[r²SCAN+rVV10] α-cristobalite SiO2(101) with 4.9 single silanols per nm², band of the Si-O stretch of OH bonded to Hf and Si (mixed with the motion of the slab's own bonds; one mode per cell) at the reacting site before the step O-HfCl3* + H2S → O-HfCl2(SH)* + HCl (earlier: HfCl4 binds at O-H and loses Cl as HCl), 1.6 nm² cell (remark: less sure, as it couples to atoms that were held): contribution of the assigned motion to the band = 67 %